{"compound": "C substituting for Si at the Σ5 (310)[001] symmetric tilt grain boundary in fluorite CoSi2", "system": "1.12 solute atoms per nm²", "method": "DFT (r2SCAN)", "remark": "a lower structure may exist", "minimum C-Co distance [Å]": 1.89, "minimum C-Si distance [Å]": 2.07, "q_Bader(C solute) [e]": -1.29, "Δδn (normal expansion, relative to clean GB) [Å]": -0.06}
{"compound": "CoSi", "space_group": "P213", "system": "interstitial C, another low site, C next to 3 Co and 3 Si, 1.77 Å from the nearest ideal Si site", "method": "DFT (r2SCAN)", "minimum C-Co distance [Å]": 1.86, "minimum C-Si distance [Å]": 1.91}